m-HfO2, H at an interstitial site paired with a Sr dopant on a Hf site, net spin 1 μB at charge +2 and 0 μB at charge +1, in a metastable form at charge +1 by DFT-HSE06 (remark: such energies were too low in their lab check) -> photon energy of vertical emission on electron capture at charge +2, if radiative 3.94 eV